Compound & Case & Method & Result \\
\hline
Si(111), with one H on each top Si atom & etch step (*Si)SiH2Cl + HF(g) → *SiH + SiH2ClF(g) (HF breaking the last Si-Si back bond), 1.15 nm² cell & r2SCAN+rVV10 & Si-F distance at the transition state (a bond that the reaction forms) 1.94 Å; Si-H distance at the transition state (a bond that the reaction forms) 1.81 Å; F-H distance at the transition state (a bond that the reaction breaks) 1.19 Å; Si-Si distance at the transition state (a bond that the reaction breaks) 2.57 Å; lower bound on the transition state's imaginary frequency 1012 cm-1 \\
low-cristobalite SiO$_{2}$(101) carrying 4.9 single silanol (≡Si–OH) sites per nm² & etch step (*O)SiF3 + CF4(g) → *OCF3 + SiF4(g) (CF4 breaking the last Si-O back bond; once the site has reacted with 2 HF), 1.63 nm² cell & r2SCAN+rVV10 & Si-F distance at the transition state (a bond that the reaction forms) 1.67 Å; O-C distance at the transition state (a bond that the reaction forms) 2.59 Å; F-C distance at the transition state (a bond that the reaction breaks) 2.36 Å; Si-O distance at the transition state (a bond that the reaction breaks) 1.77 Å \\